Computed values

Compound, Symmetry, Theory, Density [g/cm³], Mean distance to the nearest neighbour [Å], Lattice constant a [Å], Lattice constant c [Å], Mean distance from the In site to its 6 nearest neighbours [Å]
Sr2InNbO6, "P4/mmm, tetragonal", r²SCAN, 5.782, 2.148, 4.082, 8.254, 2.096